Calculations on Fe3Pb (P63/mmc) with SevenNet-0 (machine-learned potential) yield a Hill shear modulus of 16.98 GPa, a Hill-averaged Young's modulus of 46.48 GPa, an elastic stiffness coefficient c11 of 76.50 GPa, an elastic stiffness coefficient c12 of 58.40 GPa, an elastic stiffness coefficient c13 of 46.14 GPa and an elastic stiffness coefficient c33 of 76.43 GPa.
With r2SCAN, we obtain for Ga₂TaBiO₈ (No. 65) (at 6 GPa) a Hill shear modulus of 99.12 GPa, a Hill-averaged Young's modulus of 260.8 GPa, a Poisson's ratio (Voigt–Reuss–Hill average) of 0.315, a longitudinal sound velocity vl (polycrystalline) of 6.679 km/s and a S-wave velocity of the polycrystalline material of 3.469 km/s.
Calculations on RhCo₃Ni (No. 44) with MACE-MPA-0 (machine-learned potential) yield a Hill shear modulus of 111.0 GPa, a Hill-averaged Young's modulus of 284.2 GPa, a largest normal-mode wavenumber at the simulation cell's Brillouin-zone center of 236.7 1/cm, a Poisson's ratio (Voigt–Reuss–Hill average) of 0.281, a longitudinal sound velocity vl (polycrystalline) of 6.183 km/s and a S-wave velocity of the polycrystalline material of 3.415 km/s.
With EAM (force field), we obtain for CoNi (No. 51) (at 20 GPa) a Hill shear modulus of 85.54 GPa, a Hill-averaged Young's modulus of 230.3 GPa, a Poisson's ratio (Voigt–Reuss–Hill average) of 0.346, a longitudinal sound velocity vl (polycrystalline) of 6.114 km/s, a S-wave velocity of the polycrystalline material of 2.965 km/s and an elastic Debye temperature θD of 459.9 K. When CoNi (fcc, Fm-3m) at ambient pressure is measured, the shear modulus is 69.6 GPa and the Young's modulus is 183.4 GPa (tensile test).
Calculations on SmPtGe (No. 63) with PET-OMat-S (machine-learned potential) yield a Hill shear modulus of 37.96 GPa, a Hill-averaged Young's modulus of 100.8 GPa, a largest normal-mode wavenumber at the simulation cell's Brillouin-zone center of 216.2 1/cm, a Poisson's ratio (Voigt–Reuss–Hill average) of 0.328, a longitudinal sound velocity vl (polycrystalline) of 3.673 km/s and a S-wave velocity of the polycrystalline material of 1.858 km/s.
Calculations on pyrite-type PtP2 (Pa-3) with r2SCAN yield a Hill shear modulus of 133.4 GPa, a Hill-averaged Young's modulus of 325.2 GPa, an elastic stiffness coefficient c11 of 437.9 GPa, an elastic stiffness coefficient c12 of 70.04 GPa and an elastic stiffness coefficient c44 of 107.4 GPa.
Calculations on Sc₃InS₆ (No. 36) with PET-MAD-S 1.6 (machine-learned potential) yield a Hill shear modulus of 30.76 GPa, a Hill-averaged Young's modulus of 80.32 GPa, a Poisson's ratio (Voigt–Reuss–Hill average) of 0.306, a longitudinal sound velocity vl (polycrystalline) of 5.566 km/s, a S-wave velocity of the polycrystalline material of 2.945 km/s and an elastic Debye temperature θD of 357.0 K.
Calculations on MgHg₃Se₃Te (No. 156) with PET-OMAD-S+D3(BJ) (machine-learned potential) yield a Hill shear modulus of 10.55 GPa, a Hill-averaged Young's modulus of 29.57 GPa, an elastic stiffness coefficient c11 of 64.62 GPa, an elastic stiffness coefficient c12 of 47.88 GPa, an elastic stiffness coefficient c13 of 37.66 GPa and an elastic stiffness coefficient c33 of 76.20 GPa.
With PBEsol, we obtain for CsRb₂ReO₄ (No. 121) a Hill shear modulus of 12.42 GPa, a Hill-averaged Young's modulus of 32.85 GPa, an elastic stiffness coefficient c11 of 71.43 GPa, an elastic stiffness coefficient c12 of 29.64 GPa and an elastic stiffness coefficient c13 of 19.18 GPa.
With PBEsol, we obtain for Rb₂Sn₂AsBi (No. 156) (on the lattice of Rb2Sn2SbBi) a Hill shear modulus of 10.92 GPa, a Hill-averaged Young's modulus of 26.90 GPa, an elastic stiffness coefficient c11 of 33.25 GPa, an elastic stiffness coefficient c12 of 10.02 GPa, an elastic stiffness coefficient c13 of 9.34 GPa and an elastic stiffness coefficient c33 of 27.25 GPa.
Calculations on KAgCl₃ (No. 15) with PET-OMat-S (machine-learned potential) (remark: doubtful: it relaxed to a cell whose proportions differ from the given one's by over 8%) yield a Hill shear modulus of 4.76 GPa, a Hill-averaged Young's modulus of 12.51 GPa, a total-energy difference E − E_R3̄c of 1.73 meV per atom, a Poisson's ratio (Voigt–Reuss–Hill average) of 0.316, a longitudinal sound velocity vl (polycrystalline) of 2.554 km/s and a S-wave velocity of the polycrystalline material of 1.325 km/s.
With PBEsol, we obtain for Pb₃Sn₂HgS₆ (No. 12) a Hill shear modulus of 23.34 GPa, a Hill-averaged Young's modulus of 60.87 GPa, a Poisson's ratio (Voigt–Reuss–Hill average) of 0.304, a longitudinal sound velocity vl (polycrystalline) of 3.402 km/s, a S-wave velocity of the polycrystalline material of 1.807 km/s and an elastic Debye temperature θD of 207.7 K.
Calculations on VTa₂Se₄ (No. 12) with PET-OMat-S (machine-learned potential) yield a Hill shear modulus of 51.02 GPa, a Hill-averaged Young's modulus of 126.3 GPa, a Poisson's ratio (Voigt–Reuss–Hill average) of 0.238, a longitudinal sound velocity vl (polycrystalline) of 4.101 km/s, a S-wave velocity of the polycrystalline material of 2.405 km/s and an elastic Debye temperature θD of 294.4 K.
Calculations on ordered AlAs₀.₅Sb₀.₅ (No. 160) with SevenNet-l3i5 (machine-learned potential) yield a Hill shear modulus of 23.11 GPa, a Hill-averaged Young's modulus of 60.94 GPa, an elastic stiffness coefficient c11 of 86.63 GPa, an elastic stiffness coefficient c12 of 37.52 GPa, an elastic stiffness coefficient c13 of 38.90 GPa and an elastic stiffness coefficient c33 of 100.4 GPa.
With SevenNet-l3i5+D3(BJ) (machine-learned potential), we obtain for C₂₄H₁₅F₆O₈PSe₈ (No. 2) a Hill shear modulus of 5.49 GPa, a Hill-averaged Young's modulus of 14.37 GPa and a Poisson's ratio (Voigt–Reuss–Hill average) of 0.309.
With r2SCAN, we obtain for Mo2Co3Si (P63/mmc) a Hill shear modulus of 162.1 GPa, a Hill-averaged Young's modulus of 409.5 GPa, an elastic stiffness coefficient c11 of 519.5 GPa, an elastic stiffness coefficient c12 of 150.7 GPa, an elastic stiffness coefficient c13 of 177.6 GPa and an elastic stiffness coefficient c33 of 543.2 GPa.
With MACE-MPA-0 (machine-learned potential), we obtain for LaPtGaSi (No. 63) a Hill shear modulus of 41.03 GPa, a Hill-averaged Young's modulus of 107.3 GPa, a Poisson's ratio (Voigt–Reuss–Hill average) of 0.308, a longitudinal sound velocity vl (polycrystalline) of 4.151 km/s, a S-wave velocity of the polycrystalline material of 2.187 km/s and an elastic Debye temperature θD of 264.3 K.
Calculations on KZnCoH₆ (No. 149) with SevenNet-0+D3(BJ) (machine-learned potential) (remark: doubtful) yield a Hill shear modulus of 19.89 GPa, a Hill-averaged Young's modulus of 51.39 GPa, an elastic stiffness coefficient c11 of 94.58 GPa, an elastic stiffness coefficient c12 of 47.81 GPa, an elastic stiffness coefficient c13 of 14.29 GPa and an elastic stiffness coefficient c33 of 55.23 GPa.
With CHGNet 0.3.0 (machine-learned potential), we obtain for rock-salt indium mononitride (No. 225) a Hill shear modulus of 34.49 GPa, a Hill-averaged Young's modulus of 92.70 GPa, an elastic stiffness coefficient c11 of 133.4 GPa, an elastic stiffness coefficient c12 of 81.83 GPa, an elastic stiffness coefficient c44 of 41.88 GPa and a Poisson's ratio (Voigt–Reuss–Hill average) of 0.344.
Calculations on MnCr₅ (No. 65) with PET-OMat-S (machine-learned potential) yield a Hill shear modulus of 113.3 GPa, a Hill-averaged Young's modulus of 281.4 GPa, a Poisson's ratio (Voigt–Reuss–Hill average) of 0.241, a longitudinal sound velocity vl (polycrystalline) of 6.618 km/s, a S-wave velocity of the polycrystalline material of 3.864 km/s and an elastic Debye temperature θD of 565.5 K.
Calculations on NiAu₅ (No. 12) with EAM (force field) (remark: doubtful: it relaxed to a cell whose proportions differ from the given one's by over 8%) yield a Hill shear modulus of 31.94 GPa, a Hill-averaged Young's modulus of 90.00 GPa, a Poisson's ratio (Voigt–Reuss–Hill average) of 0.409, a longitudinal sound velocity vl (polycrystalline) of 3.400 km/s, a S-wave velocity of the polycrystalline material of 1.333 km/s and an elastic Debye temperature θD of 178.3 K.
Calculations on RbAgHgSe2 (I-4m2) with PET-OMAD-S (machine-learned potential) yield a Hill shear modulus of 9.32 GPa, a Hill-averaged Young's modulus of 25.02 GPa, an elastic stiffness coefficient c11 of 58.54 GPa, an elastic stiffness coefficient c12 of 13.37 GPa, an elastic stiffness coefficient c13 of 16.64 GPa and an elastic stiffness coefficient c33 of 34.59 GPa.
Calculations on Cd3Be2STe4 (Cm) with PET-OMAD-S (machine-learned potential) yield a Hill shear modulus of 20.27 GPa, a Hill-averaged Young's modulus of 53.37 GPa, a Poisson's ratio (Voigt–Reuss–Hill average) of 0.317, a longitudinal sound velocity vl (polycrystalline) of 3.688 km/s, a S-wave velocity of the polycrystalline material of 1.910 km/s and an elastic Debye temperature θD of 212.6 K.
Calculations on Pd₈Cd (No. 139) with GFN1-xTB (tight binding) yield a Hill shear modulus of 21.59 GPa, a Hill-averaged Young's modulus of 61.10 GPa, an elastic stiffness coefficient c11 of 150.4 GPa, an elastic stiffness coefficient c12 of 96.32 GPa, an elastic stiffness coefficient c13 of 112.0 GPa and an elastic stiffness coefficient c33 of 137.1 GPa.
Calculations on C₃H₅As₃O₈ (No. 36) with SevenNet-l3i5+D3(BJ) (machine-learned potential) (remark: doubtful: the cell is unstable against strain in DFT) yield a Hill shear modulus of 14.22 GPa, a Hill-averaged Young's modulus of 36.96 GPa and a Poisson's ratio (Voigt–Reuss–Hill average) of 0.300.
With PBEsol, we obtain for VFe5Al4 (P4/mmm) a Hill shear modulus of 122.0 GPa, a Hill-averaged Young's modulus of 305.6 GPa, an elastic stiffness coefficient c11 of 342.1 GPa, an elastic stiffness coefficient c12 of 144.3 GPa, an elastic stiffness coefficient c13 of 139.1 GPa and an elastic stiffness coefficient c33 of 319.9 GPa.
With MACE-MPA-0 (machine-learned potential), we obtain for K2BaIrO5 (Immm) a Hill shear modulus of 29.17 GPa, a Hill-averaged Young's modulus of 75.10 GPa, a Poisson's ratio (Voigt–Reuss–Hill average) of 0.287, a longitudinal sound velocity vl (polycrystalline) of 4.269 km/s, a S-wave velocity of the polycrystalline material of 2.332 km/s and an elastic Debye temperature θD of 302.4 K.
Calculations on IrPt2Al4 (C2/m) with PET-OMAD-S (machine-learned potential) yield a Hill shear modulus of 49.17 GPa, a Hill-averaged Young's modulus of 131.6 GPa, a Poisson's ratio (Voigt–Reuss–Hill average) of 0.338, a longitudinal sound velocity vl (polycrystalline) of 4.346 km/s, a S-wave velocity of the polycrystalline material of 2.149 km/s and an elastic Debye temperature θD of 288.8 K.
Calculations on Ta₂FeSi₂ (No. 127) with PET-OMat-S (machine-learned potential) yield a Hill shear modulus of 112.9 GPa, a Hill-averaged Young's modulus of 286.1 GPa, an elastic stiffness coefficient c11 of 340.1 GPa, an elastic stiffness coefficient c12 of 184.2 GPa, an elastic stiffness coefficient c13 of 123.7 GPa and an elastic stiffness coefficient c33 of 310.3 GPa.
With PET-OMAD-S (machine-learned potential), we obtain for CaScAgTe₃ (No. 63) a Hill shear modulus of 13.41 GPa, a Hill-averaged Young's modulus of 36.37 GPa, a Poisson's ratio (Voigt–Reuss–Hill average) of 0.356, a longitudinal sound velocity vl (polycrystalline) of 3.169 km/s, a S-wave velocity of the polycrystalline material of 1.497 km/s and an elastic Debye temperature θD of 167.9 K.
Calculations on Co₄PdRu₃ (No. 187) with MACE-MPA-0 (machine-learned potential) (remark: not the ground state) yield a Hill shear modulus of 112.8 GPa, a Hill-averaged Young's modulus of 287.2 GPa, an elastic stiffness coefficient c11 of 372.5 GPa, an elastic stiffness coefficient c12 of 138.6 GPa, an elastic stiffness coefficient c13 of 120.9 GPa and an elastic stiffness coefficient c33 of 396.7 GPa.
With EAM (force field), we obtain for AuAl₈ (No. 139) a Hill shear modulus of 23.61 GPa, a Hill-averaged Young's modulus of 64.53 GPa, an elastic stiffness coefficient c11 of 114.1 GPa, an elastic stiffness coefficient c12 of 60.73 GPa, an elastic stiffness coefficient c13 of 67.23 GPa and an elastic stiffness coefficient c33 of 106.4 GPa.